## ZnBr$_2$ (#122)
GW (G0W0@r²SCAN) results
calculated E$_g$: 5.68 eV

## Au$_6$Ge$_5$ (#12), in the Au$_6$Sn$_5$ lattice
HSE06 results
calculated E$_g$: 0.00 eV